According to DFT (PBEsol), the (0 1 0) facet of ordered Sn₀.₅Si₀.₅O₂ (space group Cmmm) (6.4 Å film) has a mean nearest-neighbor separation of 1.849 Å, a vertical distance between the film's topmost and bottommost nuclei of 5.806 Å and a shortest interatomic distance of 1.734 Å. According to DFT (PBEsol), the (10-10) surface of AuCuSn2 (space group P-3m1) (7.3 Å film) has a mean nearest-neighbor separation of 2.627 Å, a vertical distance between the film's topmost and bottommost nuclei of 5.617 Å and a shortest interatomic distance of 2.608 Å.